Simulation summary

formula; space group; system; theory; result
rhombohedral CaMgPH; R-3m; ε_biax = +1% in the (0001) plane; DD-PBE0; theoretical band gap 2.08 eV
tetragonal intermetallic Fe3Co4Sn; P4/mmm; -; TM; "density of states N(E) averaged over approximately E_F ± 0.2 eV 0.606 states/eV per atom; spin polarization near E_F -44.65 %; largest local magnetic moment (spin contribution) 2.854 Bohr magnetons"